Within PBEsol, Hg(Al) (next to 2 Ni and 6 Ru) in rhombohedral Ru6NiAl7 in R-3 (1/14 substitution) is found to have a substitution energy E_sub of 2.92 eV.
In(Ga) in orthorhombic LaGaO3 in Pnma (1/8 substitution) was studied in HSE06, where its substitution energy E_sub equals 1.46 eV.
Within HSE06, Ni(Ag) (next to 7 Ag, 2 Au and 2 Ga) in trigonal Au3Ag7Ga in P3 (1/21 substitution) is found to have a substitution energy E_sub of 0.51 eV.
Al substituting for In (next to 3 Cu and 7 Ni) in Ni5Cu3In4 in P2/m (1 in 8) was studied in r2SCAN, where its substitution energy E_sub equals -1.13 eV.
Within r2SCAN, Nb(Pt) in L12 PtNi3 (1/8 substitution) is found to have a substitution energy E_sub of 0.10 eV.
Within PET-MAD-S 1.6 (machine-learned potential), Pb(Mg) (site 2 of 3) in orthorhombic CaMg5Pt6 in Cmmm (1/15 substitution) is found to have a substitution energy E_sub of 1.51 eV.
Within PBEsol, Mn(Ti) in calcite-type TiBO3 (1/8 substitution) is found to have a substitution energy E_sub of 2.21 eV.
Within r2SCAN+SOC, Mo substituting for Hf in HfPdSn in P63mc (1 in 12) (remark: doubtful: it includes the strain energy of another functional's geometry) is found to have a substitution energy E_sub of 2.84 eV.